Within HSE06-D3(BJ)//r²SCAN+rVV10, the reaction Ge-H* + SiH(NMe2)3 → Ge-SiH(NMe2)2* + HNMe2 (ligand exchange on a hydrogen-ended surface) on Ge(100)-(2×1):H, one H per surface dimer atom (1.28 nm² surface cell) (remark: not checked against measurements; includes a rearrangement after desorption) is found to have an E_des (product) of -0.13 eV.

Within PBEsol, the band of the twist of CH2 bonded to C and N (mixed with the twist of CH2 bonded to two C; the lower in wavenumber of 2 such; one mode per cell) at the reacting site after the step O-H* + SiMe3(NC4H8) → O-SiMe2(NC4H8)* + CH4 on OH-terminated α-cristobalite SiO2(101) with 4.9 single Si-OH groups per nm² (cell area 1.6 nm²) (remark: not checked against measurements; the product may have lower forms) is found to have an infrared intensity I⊥ (per cell, field perpendicular to the surface plane) of 1.1 km/mol.

O in an interstitial position in triclinic ordered GeSe0.25S0.75 (P-1) (ordered compound, μi set to the pure elements) was studied in HSE06 (remark: a lower state may be missing; not checked against measurements), where its formation energy with the Fermi level at midgap equals -1.20 eV, its equilibrium charge state for a mid-gap Fermi level equals 0.00 e, its energy of formation for net charge 0 with the electron chemical potential at the VBM equals -1.20 eV and its energy of formation for net charge -2 with the electron chemical potential at the VBM equals 1.08 eV.

Within rev-vdW-DF2, the band of the antisymmetric Hf-O stretch of OH bonded to two Hf (mixed with the bend of OH bonded to two Hf; one mode per cell) at the reacting site after the step O-H* + (O)2HfCl2* → (O)3HfCl* + HCl (earlier: HfCl4 binds at O-H and loses Cl as HCl, then the grafted group loses Cl as HCl to another O-H; one surface proton had also moved) on hydroxylated m-HfO2(001) with 7.6 bridging OH/nm² (cell area 1.1 nm²) (remark: such values missed their lab check in r2SCAN+rVV10; the product may have lower forms; less sure, as it couples to atoms that were held) is found to have a harmonic wavenumber of 525 cm^-1.

The band of the skeletal bend at Si bonded to three F and Ir (mixed with the Ir-Si stretch of Si bonded to three F and Ir; the higher in wavenumber of 2 such; one mode per cell) at the reacting site before the step F* + SiF3* → SiF4 (earlier: SiF4 dissociates at its bond to F) on bare Ir(111) surface (cell area 1.0 nm²) was studied in PBEsol (remark: not checked against measurements), where its infrared intensity I⊥ (per cell, field perpendicular to the surface plane) equals 52 km/mol.

interstitial H near the interface of ZrO2/SiO2 on Si(001) (depth 0.7 Å in the amorphous SiO2, from interface 2 (the first interface between SiO2 and ZrO2), 1 O neighbours in charge state +1, 2 Zr in charge state -1) was studied in r2SCAN (remark: one site in one model; the H stays a proton, with its electrons on the stack's own atoms; its depth differs with its charge; the same calculation in HSE06 missed its lab check), where its effective correlation energy U for defect charge q = 0 equals -1.36 eV.

a free-standing (111) film of 5 cation layers cut from cubic (Fm-3m) ZrO2 (with 1 HF taken up on each face per 45 Å² cell) was studied in r²SCAN+rVV10 (remark: not checked against measurements; the film left that phase as it relaxed, and what it became depends on the search), where its mean bond length in cation plane 1 from each surface, averaged over both sides equals 2.136 Å, its mean bond length in cation plane 2 from each surface, averaged over both sides equals 2.158 Å and its mean bond length in cation plane 3 from each surface, averaged over both sides equals 2.162 Å.

Within PBEsol on HSE06 geometries, Na in an interstitial position neighboring an Au substitutional in diamond cubic elemental silicon (charge -1, spin 1/2, about C1 symmetry, nucleus: Si with 4 Si at 2.33 to 2.36 Å, 5.94 Å from the atom with the most spin) is found to have a ∫(ρ↑ − ρ↓) dV over the atom's Voronoi cell of 0.026 electrons.

Within PBE0-D3(BJ) on r²SCAN+rVV10 geometries, the reaction Si-O + H2 → Si-H + H-O of one molecule with one Si-O bond in La2Si2O7 (amorphous) (attack on Si with 4 O ligands, at one bond of length 1.63 Å selected for a low TS, leaving O attached to 1 Si and 2 La at 99° and 124° relative to the bond) (remark: barely checked against measurements; a learned potential made the glass; other bonds change too; probably about 0.2 eV too low, to judge by coupled cluster on molecules; the search is unsure in glasses with a metal; the highest of 2 saddles; includes the molecule's move from another atom, where it may react more easily; a higher saddle may lie on the way) is found to have an E_act with respect to the molecule's most favorable state next to the bond of 0.69 eV.

Sn diffusion via vacancies in cubic nickel monoaluminide (NiAl) (Pm-3m) (begun from Sn on an Ni site and an Ni vacancy, lowest pair configuration with Sn relocated to an Al site) was studied in RPBE on r²SCAN geometries (remark: the same calculation in r2SCAN missed its lab check; an upper bound), where its activation energy for diffusion with a frozen-in vacancy concentration equals 1.74 eV.

A Ga atom (bonded to 4 O; 2.44 Å from the defect) at interstitial H (charge -1; as a hydroxyl; nearest metals Ga at 2.4 Å, Ga at 2.5 Å, Ga at 2.6 Å, Ga at 2.6 Å and Ga at 2.9 Å) in a-Ga2O3 was studied in r2SCAN (remark: such values missed their lab check; a learned potential made the glass; metals trap two of the electrons; includes a lasting rearrangement of the glass), where its C_Q (e²qQ/h) of ⁷¹Ga equals -16.7 MHz and its quadrupole asymmetry parameter η equals 0.83.

Within r2SCAN, an H atom (of a hydroxyl; nearest O at 0.970 and 2.16 Å; its O has Zn at 2.18 Å (which has 5 O), In at 2.27 Å (6 O), In at 2.37 Å (6 O)) at interstitial H (charge -1; as a hydroxyl; nearest metals In at 2.4 Å, Zn at 2.5 Å, In at 2.7 Å, In at 2.9 Å and In at 2.9 Å) in amorphous indium-zinc oxide (5:1 In:Zn) (remark: such values missed their lab check, which had only other elements; a learned potential made the glass; it may ionize in a larger cell; metals trap two of the electrons, and in HSE06 such forms are almost never as stable as charge +1) is found to have a ²H quadrupole coupling constant C_Q of 0.283 MHz and a quadrupole asymmetry parameter η of 0.02.

Within DD-PBE0, a substitutional fluorine impurity (F_O) in amorphous In-Ga-Zn-O of composition In:Ga:Zn = 1:2:1 (site: O, original bonds: O–Ga 1.88 Å, O–Ga 1.93 Å, O–Ga 1.98 Å) (remark: a learned potential made the glass; not checked against measurements; one site in one model) is found to have a Fermi level, counted upwards from the conduction band minimum, at which the ion takes two electrons and parts into a neutral O vacancy and a distant ion (charge +1) of 0.42 eV.

The etch reaction PbF2(s) + 2 PMe3(g) → PbF2(PMe3)2(g) of solid PbF2 (Fm-3m) was studied in ωB97M-V//r²SCAN+rVV10 (remark: only r2SCAN+rVV10 has a lab check's verdict), where its ΔE_overall per atom removed equals 1.07 eV.

Within RPBE//rev-vdW-DF2, the elementary step TaBr5* → TaBr4* + Br* on TaSi2(10-12) (Si termination) with CH3 pre-adsorbed at 6.5 per nm² (surface cell area 1.53 nm²) (remark: the saddle has no imaginary mode on a rigid slab; the surface itself rearranges; the layer rearranges into a higher form than its reference, and a lower one may exist; getting through the layer probably has a higher barrier; it binds differently on the clean surface) is found to have a change in apparent activation energy relative to the clean surface, both measured from the gas phase of 2.94 eV.

Zr single atom + V_Se(top) in free-standing InSe monolayer was studied in RPBE on r²SCAN+rVV10 geometries (remark: the same calculation in r2SCAN+rVV10 missed its lab check), where its E_ads at the most favorable site, referenced to the isolated atom, positive for binding equals 4.93 eV, its ETS (through-sheet penetration, free atom = 0) equals -3.28 eV, its lowest-energy-site energy with respect to an adatom on the pristine monolayer equals -3.20 eV and its energy difference between the penetration transition state and an adatom on the pristine sheet, positive if the transition state is higher equals -1.55 eV.

Within r²SCAN + T-matrix, In on Si's site in 3C-SiC (F-43m) (charge -1) (remark: not checked against measurements; the defect's scattering is probably a little low; a charged defect's resonance can depend on the cell's size) is found to have a frequency of the lowest phonon-scattering resonance, sharp or broad, determined from scattering phase shifts of 4.5 THz.

Within r²SCAN with HSE06 band edges + a hydrogenic model with r²SCAN's band mass, Li in an interstitial position in cubic ordered Ga0.75Al0.25P (P-43m) (chemically ordered alloy) (remark: a lower state may be missing) is found to have an E(+/0) - E_VBM of 2.25 eV and an E_CBM - E(+/0) of 0.04 eV.

Within HSE06+D3(BJ)//r²SCAN+rVV10, a supported Pt cluster (2 atoms) on clean TiO2(110) in the rutile structure (without surface reaction) (remark: the same calculation in r2SCAN+rVV10 missed its lab check; the heaped form may be barely stable, or a saddle; depends on the slab's thickness) is found to have an E(heaped or upright) − E(flat-lying) of 1.28 eV.

Within r²SCAN-D4/SMD//B3LYP-D4, the aqueous cleavage of the In-O bond of In(OH)F(H2O)-OIn(OH)2(H2O) (a cluster model of In2O3) by H3PO4 (3 further explicit waters, etchant at 1 mol/L, a path on which the metal first binds the new group) (remark: this method missed its lab check; includes the metal's uptake of water; the metal may hold too few waters; forms with a further bridge, which can be much lower, were left out) is found to have a free energy of the pre-reaction complex with respect to the isolated reactants at 25 °C of -113.5 kJ/mol, a free energy of the In–O bond-forming transition state TS1 relative to the isolated reactants at 25 °C of -98.1 kJ/mol and a free energy of the product complex with respect to the isolated reactants at 25 °C of -105.9 kJ/mol.

Within ωB97X-D3(BJ), gaseous Mo((CH3)3CNH)((CH3)3CN)(N(CH3)2)2(SiH3) is found to have a permanent dipole moment of 2.54 D.

initially bare (110)-oriented rutile SnO2 after replacement of 3.1 × 10¹⁴ O atoms/cm² with 2 F per atom removed (1.29 nm² surface cell) was studied in r²SCAN+rVV10 (remark: sensitive to the slab's thickness), where its N_broken (back bonds, per cell) equals 0.

The reaction Sr* + F* + iPrOH(g) → Sr(OiPr)* + HF(g) at a top Sr atom (originally bonded to 7 F) on SrF2(111) (1.29 nm² cell) was studied in ωB97M-V//r²SCAN+rVV10 (remark: not checked against measurements), where its energy change on ligand uptake equals 0.68 eV.

Within HSE06, Ir on Ti's site in cubic SrTiO3 (Pm-3m) (remark: spin-orbit coupling matters here, and is left out; less sure for a partly filled d or f shell; a charge may not be stable; the host's gap is unsure) is found to have an E(+/0) - E_VBM of 1.69 eV, an E_CBM - E(+/0) of 1.64 eV, an E(0/-) - E_VBM of 1.84 eV and an E_CBM - E(0/-) of 1.49 eV.